Pd5CrS (P4/mmm) was studied in r²SCAN, where its nearest-neighbour Pd–S distance equals 2.45 Å and its nearest-neighbour Cr–Pd distance equals 2.78 Å.
Nb2Te2Se (C2/m) was studied in r²SCAN, where its nearest-neighbour Nb–Se distance equals 2.66 Å and its nearest-neighbour Nb–Te distance equals 2.72 Å.
Within r2SCAN+rVV10, C12H10Cl2N2O6 (P-1) is found to have a nearest-neighbour H–O distance of 1.01 Å, a nearest-neighbour H–N distance of 1.02 Å, a nearest-neighbour C–H distance of 1.08 Å, a nearest-neighbour C–O distance of 1.22 Å, a shortest C–C bond length of 1.38 Å and a nearest-neighbour C–Cl distance of 1.73 Å.
Within r²SCAN, SnIn2CuBa (I4mm) is found to have a nearest-neighbour Cu–Sn distance of 2.64 Å, a nearest-neighbour Cu–In distance of 2.71 Å and a nearest-neighbour Ba–Sn distance of 3.54 Å.
Within r²SCAN, ZnNi4Ca (F-43m) is found to have a shortest Ni–Ni bond length of 2.40 Å, a nearest-neighbour Ca–Ni distance of 2.84 Å and a nearest-neighbour Ni–Zn distance of 2.84 Å.
Within r²SCAN, RbCaZrF7 (Cmcm) is found to have a nearest-neighbour Zr–F distance of 2.02 Å, a nearest-neighbour Ca–F distance of 2.26 Å and a nearest-neighbour Rb–F distance of 2.97 Å.
MgY6Te8 (Fm-3m) was studied in r2SCAN+rVV10, where its nearest-neighbour Mg–Te distance equals 3.02 Å and its nearest-neighbour Y–Te distance equals 3.06 Å.
Within r²SCAN, HfPd3Ga2 (P-3m1) is found to have a nearest-neighbour Pd–Ga distance of 2.48 Å and a nearest-neighbour Hf–Pd distance of 2.73 Å.
Within r2SCAN+rVV10, ErPrCs2Se4 (P2/m) is found to have a nearest-neighbour Er–Se distance of 2.87 Å, a nearest-neighbour Pr–Se distance of 2.98 Å and a nearest-neighbour Cs–Se distance of 3.53 Å.
GaIn5La6 (Cmmm) was studied in r²SCAN, where its nearest-neighbour La–Ga distance equals 3.33 Å and its nearest-neighbour La–In distance equals 3.35 Å.
Within r²SCAN, Cu4Ni2Sr (I4/mmm) is found to have a shortest Ni–Ni bond length of 2.45 Å, a shortest Cu–Cu bond length of 2.46 Å and a nearest-neighbour Sr–Cu distance of 2.74 Å.
Within r²SCAN, Zn8Ag4La (I4/mmm) is found to have a shortest Zn–Zn bond length of 2.57 Å, a nearest-neighbour Ag–Zn distance of 2.66 Å and a nearest-neighbour La–Zn distance of 3.27 Å.
Within r2SCAN+rVV10, AlNaCs2As2 (Ibam) is found to have a nearest-neighbour Al–As distance of 2.54 Å, a nearest-neighbour Na–As distance of 2.96 Å and a nearest-neighbour Cs–As distance of 3.58 Å.
Within r2SCAN+U, Cu3CoF8 (P1) is found to have a nearest-neighbour Cu–F distance of 1.82 Å and a nearest-neighbour Co–F distance of 1.94 Å.
Within r2SCAN+U, CeNa3I4Br2 (C2) is found to have a nearest-neighbour Ce–Br distance of 2.94 Å, a nearest-neighbour Na–Br distance of 2.97 Å and a nearest-neighbour Ce–I distance of 3.16 Å.
Mn17ZrSc (P1) was studied in r²SCAN, where its shortest Mn–Mn bond length equals 2.46 Å, its nearest-neighbour Zr–Mn distance equals 3.01 Å and its nearest-neighbour Sc–Mn distance equals 3.02 Å.
In3Pd2Mg (Cmcm) was studied in r²SCAN, where its nearest-neighbour Pd–In distance equals 2.70 Å and its nearest-neighbour Mg–Pd distance equals 2.74 Å.
Within r2SCAN+rVV10, C12H9F3N2Si (P-1) is found to have a nearest-neighbour H–C distance of 1.08 Å, a shortest N–N bond length of 1.26 Å, a shortest C–C bond length of 1.38 Å and a nearest-neighbour Si–F distance of 1.60 Å.
NbCo4Ag (F-43m) was studied in r²SCAN, where its shortest Co–Co bond length equals 2.38 Å, its nearest-neighbour Co–Ag distance equals 2.80 Å and its nearest-neighbour Nb–Co distance equals 2.80 Å.
Tb3PmNa4Te8 (R-3m) was studied in r2SCAN+rVV10, where its nearest-neighbour Tb–Te distance equals 3.09 Å, its nearest-neighbour Pm–Te distance equals 3.14 Å and its nearest-neighbour Na–Te distance equals 3.18 Å.
Cu3Ru6Sb8 (P-3m1) was studied in r²SCAN, where its nearest-neighbour Ru–Sb distance equals 2.55 Å and its nearest-neighbour Ru–Cu distance equals 2.60 Å.
GaSb3P6O24 (R3) was studied in r²SCAN, where its nearest-neighbour P–O distance equals 1.48 Å, its nearest-neighbour Ga–O distance equals 1.93 Å and its nearest-neighbour Sb–O distance equals 1.95 Å.
Within r²SCAN, tetragonal holmium pyrogermanate is found to have a nearest-neighbour Ge–O distance of 1.74 Å and a nearest-neighbour Ho–O distance of 2.21 Å.
Within r2SCAN+U, potassium hypomanganate (I-42m) is found to have a nearest-neighbour Mn–O distance of 1.70 Å and a nearest-neighbour K–O distance of 2.58 Å.
Within r²SCAN, Ti2Bi3Sb (Fmm2) is found to have a shortest Ti–Ti bond length of 2.94 Å, a nearest-neighbour Ti–Sb distance of 2.99 Å and a nearest-neighbour Ti–Bi distance of 3.01 Å.
Within r²SCAN, Cs2Au2Cd3 (C2/m) is found to have a nearest-neighbour Au–Cd distance of 2.83 Å and a nearest-neighbour Cs–Au distance of 3.57 Å.
La3Ni2Ru4 (P-1) was studied in r²SCAN, where its shortest Ru–Ru bond length equals 2.51 Å, its nearest-neighbour Ni–Ru distance equals 2.66 Å and its nearest-neighbour La–Ni distance equals 2.99 Å.
Al3NiSc2 (P6_3/mmc) was studied in r²SCAN, where its nearest-neighbour Ni–Al distance equals 2.56 Å and its nearest-neighbour Sc–Al distance equals 2.99 Å.
Li8MnO6 (R-3) was studied in r2SCAN+U, where its nearest-neighbour Li–O distance equals 1.86 Å and its nearest-neighbour Mn–O distance equals 1.95 Å.
Np2CrBa3O9 (P-3m1) was studied in r²SCAN, where its nearest-neighbour Cr–O distance equals 2.02 Å, its nearest-neighbour Np–O distance equals 2.15 Å and its nearest-neighbour Ba–O distance equals 2.95 Å.
Within r²SCAN, CuYOS (P4/nmm) is found to have a nearest-neighbour Y–O distance of 2.22 Å and a nearest-neighbour Cu–S distance of 2.39 Å.
MnAg3Se4 (I-42m) was studied in r2SCAN+rVV10, where its nearest-neighbour Mn–Se distance equals 2.34 Å and its nearest-neighbour Ag–Se distance equals 2.59 Å.